cyclo[C(CHCH2)CHCHCHCHCH] adsorbed on Mo(111) | rev-vdW-DF2 | shortest C–Mo bond length between adsorbate and surface: 2.20 Å | longest C-C bond length in the adsorbate: 1.47 Å